First-principles data

Formula  Case  Functional  Remark  Result
hydroxylated anatase TiO₂(001) at a terminal OH coverage of 4.7 nm⁻²  O atom (in Br2HOTi; bonded to H and Ti, and to Ti of the surface) of the adsorbed product of the step O-TiBr3* + H2O → O-TiBr2(OH)* + HBr (earlier: TiBr4 binds at O-H and loses Br as HBr), at a coverage of 0.78/nm²  PBEsol ΔSCF on r2SCAN+rVV10 geometries  its lab check passed, but had no case like this; the real surface's full reconstruction is left out; the product may have lower forms  binding energy Eb of the oxygen 1s level with respect to the vacuum level of the surface without adsorbates (calibrated to one measured line) 537.24 eV; EB(O 1s) − EB(substrate O 1s) 1.55 eV
(101)-oriented α-cristobalite SiO₂ with a single-silanol surface concentration of 4.9 × 10¹⁴ cm⁻²  O atom (in C4H10InO3; bonded to 2 O) of the adsorbed product of the step O-InEt2* + O3 → O-InEt(OOOEt)* (earlier: InEt3 binds at O-H and loses Et as C2H6), at a coverage of 0.61/nm²  r2SCAN on r2SCAN+rVV10 geometries  the product may have lower forms  net Bader charge of the oxygen atom in the ground state -0.07 e; Bader charge of O with the core hole (hole charge included) 0.02 e; extra electrons in the adsorbate's Bader volumes with the core hole relative to the ground state (overestimate of charge transfer) 0.13